Calculations on Cl9Fe2K3 (R3m) with r2SCAN+U+rVV10 yield a volume of 25.0 Å³ per atom. With PBE, we obtain for NaY2FeO6 (P21/c) a volume of 11.7 Å³ per atom.